Calculated properties

Calculations on MgCu2 Laves phase ((111) in-plane biaxial strain of -1.5%) with EAM (force field) yield a strain energy Es of 3.753 meV/atom and an average in-plane stress (tensile positive) of -2.708 GPa.

With RPBE, we obtain for Ruddlesden-Popper Sr3Mo2O7 (I4/mmm) (+1% biaxial strain in the (001) plane) (remark: doubtful) a strain energy Es of 2.011 meV/atom.